Calculated properties

Br at the coincidence interface of Cu(111) with bcc Ta(110), one solute atom per 0.78 nm², matched at 14:10 surface cells, rotated by 10.2°, Ta strained by 3.1% and -2.7%
functional: GGA-PBEsol
remark: not checked against measurements; an idealized interface, with no sites tried inside the Ta
segregation energy at the most stable site, relative to a substitutional site in bulk Cu (negative = favorable segregation): -0.75 eV